{"compound": "corundum-type In2O3", "space_group": "R-3c", "method": "r²SCAN", "E − E(Ia3̄) [meV per atom]": 20.47}
{"compound": "La2O3", "space_group": "Pnma", "method": "PBE+D3(BJ)", "remark": "doubtful: it includes the strain energy of another functional's geometry", "E − E(Ia3̄) [meV per atom]": 69.37}
{"compound": "A-type Y₂O₃", "method": "r2SCAN+rVV10", "remark": "doubtful: it includes the strain energy of another functional's geometry", "E − E(Ia3̄) [meV per atom]": 42.73}